Q: What does r²SCAN give for sodium palladium sulfide (Na2PdS2) (Immm, orthorhombic)?
A: The heat of formation is -1.0 eV per atom.